Calculated properties

Calculations on the (100) surface of Mg2Sn3O8 in C2/m (14.8 Å film) with PET-OMAD-S+D3(BJ) (machine-learned potential) yield a surface energy of 0.9 J m-2.
Calculations on the (0001) surface of beta-Si3N4 in P63/m (5.8 Å film) with HSE06@PBE yield a CBM depth below vacuum of 3.4 eV. Experiment gives Si3N4 (amorphous) an electron affinity of 2 eV.
With DFT-PBE, we obtain for a neutral arsenic vacancy (VAs) (next to 1 Al and 3 Ga) in AlAs3Ga2 in Cm, no. 8 (30-atom cell) (remark: doubtful: the moment doesn't fit the electron count, so bands are partly filled on this k-mesh) a calculated largest energy gap near the Fermi level of 0.451 eV and a calculated HOMO-LUMO gap of 0.000 eV.
Calculations on C substituting for B in Pd3B in Pnma (12.5% C) with DFT-PBEsol yield an electronic density of states near the Fermi level (within about 0.4 eV) of 0.407 states/eV per atom.
Calculations on a neutral aluminum vacancy (VAl) in AlN (aluminum nitride) in R-3m, no. 166 (under +0.8% of biaxial strain in the (111) plane, 32-atom cell) with hybrid DFT (HSE06) (remark: doubtful: the moment doesn't fit the electron count, so bands are partly filled on this k-mesh) yield a calculated largest energy gap near the Fermi level of 5.341 eV, a calculated HOMO-LUMO gap of 0.000 eV, a total spin magnetic moment of the cell of 0.746 μB and a largest local magnetic moment (spin contribution) of 0.063 μB. When undoped AlN (phase not stated) is measured, the band gap is 6.2 eV (298 K, second group's measurement, ±0.1 eV, optical absorption).
Calculations on ZrSi2 in Cmcm with DFT (LDA) yield a calculated bandgap energy of 0.0 eV. When ZrSi2 (Cmcm) is measured, the band gap is 0 eV (metallic, no gap).
With MACE-MPA-0 (machine-learned potential), we obtain for Mo2NbW2 in Fmmm, no. 69 a ΔHf of 0.0 eV per atom.
With DFT-PBEsol, we obtain for a (001)-oriented surface of Ag2BaSe4Ti in I222, no. 23 (4.2 Å film) an average nearest-neighbor distance ⟨dNN⟩ of 2.546 angstrom, a slab thickness between the outermost nuclei of 2.743 angstrom and a minimum atomic pair distance r_min of 2.425 angstrom.
With r²SCAN+D3(BJ), we obtain for a freestanding sheet of MoTe4W in Cm, no. 8 (3 layers) (remark: doubtful) a CBM depth below vacuum of 3.9 eV.
Calculations on an aluminum atom occupying a tin lattice site (AlSn) (next to 6 As) in As3PSn4 in Pm-3m, no. 221 (1 in 16) with revPBE (remark: doubtful: it includes the strain energy of another functional's geometry) yield a ΔE_sub of -0.3 eV.
With DFT-PBEsol, we obtain for a (100)-oriented film of Ga5W2 (about 14 Å thick, with Ge for the outermost Ga) an electronic density of states near the Fermi level (within about 0.2 eV) of 0.526 states/eV per atom.
Calculations on a zinc atom occupying a lithium lattice site (ZnLi) in AlILiP in R3m, no. 160 (1 in 7) with PBE+D3 (remark: doubtful: it includes the strain energy of another functional's geometry) yield a ΔE_sub of -0.1 eV.
Calculations on the (010) surface of HfZr3O8 in Immm (3.5 Å film) with DFT-PBEsol yield a work function Φ of 5.9 eV.
Calculations on CaMg2 in P63/mmc with DFT-PBEsol yield a ρ of 1.777 g/cc, an average nearest-neighbor distance ⟨dNN⟩ of 3.229 angstrom, a cell parameter a of 6.191 angstrom, a c-axis lattice parameter of 9.986 angstrom and an average distance between Ca and its 16 nearest neighbours of 3.653 angstrom. In the lab, CaMg2 (P63/mmc) shows a = 6.23 Å (hP12).
Calculations on a (100)-oriented surface of FeB-type hafnium monosilicide (10.3 Å film) with DFT (LDA) yield a work function Φ of 2.7 eV.
With rSCAN, we obtain for a (100)-oriented surface of Si5Sn in I-4m2, no. 119 (7.9 Å film, hydrogen-capped) an ionization energy of 4.7 eV.